{"formula": "S4Tl4U", "sg": "C2/m", "xc": "r2SCAN+rVV10", "shortest U–S bond length [Å]": 2.67, "shortest Tl–S bond length [Å]": 2.88}
{"formula": "CuPZr", "sg": "P-6m2", "xc": "r2SCAN meta-GGA", "shortest Cu–P bond length [Å]": 2.19, "shortest Zr–Cu bond length [Å]": 2.85}
{"formula": "CaSn2SrTe4", "sg": "P2/m", "xc": "r2SCAN+rVV10", "shortest Sn–Te bond length [Å]": 3.17, "shortest Ca–Te bond length [Å]": 3.21, "shortest Sr–Te bond length [Å]": 3.28}
{"formula": "MgTiAu4", "sg": "P4/mmm", "xc": "r2SCAN meta-GGA", "nearest-neighbour Au–Au distance [Å]": 2.77, "shortest Ti–Au bond length [Å]": 2.79, "shortest Mg–Au bond length [Å]": 2.81}
{"formula": "AuPa(PO4)2", "sg": "C2/m", "xc": "r2SCAN meta-GGA", "shortest P–O bond length [Å]": 1.50, "shortest Au–O bond length [Å]": 2.01, "shortest Pa–O bond length [Å]": 2.16}
{"formula": "ordered Rh2As0.8P0.2", "sg": "R-3m", "xc": "r2SCAN meta-GGA", "shortest Rh–P bond length [Å]": 2.33, "shortest Rh–As bond length [Å]": 2.45}
{"formula": "As4PaPuU2", "sg": "P2/m", "xc": "r2SCAN meta-GGA", "shortest Pa–As bond length [Å]": 2.92, "shortest U–As bond length [Å]": 2.92, "shortest Pu–As bond length [Å]": 2.94}
{"formula": "AlFe5Ga2", "sg": "I4/mmm", "xc": "r2SCAN meta-GGA", "shortest Fe–Ga bond length [Å]": 2.53, "shortest Fe–Al bond length [Å]": 2.54, "nearest-neighbour Fe–Fe distance [Å]": 2.54}
{"formula": "C10H11BrO", "sg": "P2_1", "xc": "r2SCAN+rVV10", "shortest H–O bond length [Å]": 0.98, "shortest C–H bond length [Å]": 1.08, "nearest-neighbour C–C distance [Å]": 1.39, "shortest C–Br bond length [Å]": 1.99}
{"formula": "Y4GaS2", "sg": "Cmcm", "xc": "r2SCAN meta-GGA", "shortest Y–S bond length [Å]": 2.69, "shortest Y–Ga bond length [Å]": 2.94}
{"formula": "BaGa4La", "sg": "Immm", "xc": "r2SCAN meta-GGA", "nearest-neighbour Ga–Ga distance [Å]": 2.51, "shortest La–Ga bond length [Å]": 3.38, "shortest Ba–Ga bond length [Å]": 3.40}
{"formula": "MoPt3Rh4", "sg": "I4/mmm", "xc": "r2SCAN meta-GGA", "shortest Mo–Rh bond length [Å]": 2.68, "shortest Rh–Pt bond length [Å]": 2.68}
{"formula": "LuCo2CmO6", "sg": "Pmc2_1", "xc": "r2SCAN+U", "shortest Co–O bond length [Å]": 1.90, "shortest Lu–O bond length [Å]": 2.21, "dNN(Cm–O) [Å]": 2.29}
{"formula": "Ba3GeO5", "sg": "R3m", "xc": "r2SCAN meta-GGA", "shortest Ge–O bond length [Å]": 1.75, "shortest Ba–O bond length [Å]": 2.64}
{"formula": "Au2Se3", "sg": "C2/c", "xc": "r2SCAN+rVV10", "shortest Au–Se bond length [Å]": 2.48}
{"formula": "AgGa9Y2", "sg": "P4/mmm", "xc": "r2SCAN meta-GGA", "shortest Ag–Ga bond length [Å]": 2.83, "nearest-neighbour Ga–Ga distance [Å]": 2.83, "shortest Y–Ga bond length [Å]": 2.99}
{"formula": "Cl6IrK", "sg": "F-43m", "xc": "r2SCAN+rVV10", "shortest Ir–Cl bond length [Å]": 2.30, "shortest K–Cl bond length [Å]": 3.37}
{"formula": "BiGaO5Zr", "sg": "C2/c", "xc": "r2SCAN meta-GGA", "shortest Ga–O bond length [Å]": 1.83, "shortest Zr–O bond length [Å]": 2.05, "shortest Bi–O bond length [Å]": 2.22}
{"formula": "AgSb(PO4)2", "sg": "P-3", "xc": "r2SCAN meta-GGA", "shortest P–O bond length [Å]": 1.48, "shortest Sb–O bond length [Å]": 1.96, "shortest Ag–O bond length [Å]": 2.81}
{"formula": "LiVTe2", "sg": "C2/m", "xc": "r2SCAN meta-GGA", "shortest V–Te bond length [Å]": 2.78, "shortest Li–Te bond length [Å]": 2.93}
{"formula": "Na3PuS6Y2", "sg": "C2/m", "xc": "r2SCAN meta-GGA", "shortest Y–S bond length [Å]": 2.75, "shortest Pu–S bond length [Å]": 2.80, "shortest Na–S bond length [Å]": 2.90}
{"formula": "AgHfInTe3", "sg": "Cmcm", "xc": "r2SCAN+rVV10", "shortest Ag–Te bond length [Å]": 2.72, "shortest Hf–Te bond length [Å]": 2.93, "shortest In–Te bond length [Å]": 3.34}
{"formula": "Cl8Hg2PdRb2", "sg": "C2/m", "xc": "r2SCAN+rVV10", "shortest Pd–Cl bond length [Å]": 2.31, "shortest Hg–Cl bond length [Å]": 2.34, "shortest Rb–Cl bond length [Å]": 3.33}
{"formula": "CaRh2GaSn", "sg": "P4/nmm", "xc": "r2SCAN meta-GGA", "shortest Rh–Ga bond length [Å]": 2.46, "shortest Rh–Sn bond length [Å]": 2.64, "shortest Ca–Rh bond length [Å]": 3.14}